DFT results

Q: What does an optimally tuned hybrid (PBE-based, with a spin-orbit correction) give for NbSbO4 (space group P-1)?
A: The calculated excess of the least direct gap over the band gap, by the optimally tuned hybrid is 0.01 eV.

Task: estimate the HSE06, as a correction to r2SCAN+rVV10 result for the (0001) surface of TbZnPO (space group R-3m) (atoms: as cut) (remark: 4f levels left out).
Answer: ionisation energy by HSE06 3.53 eV and electron affinity by HSE06 1.47 eV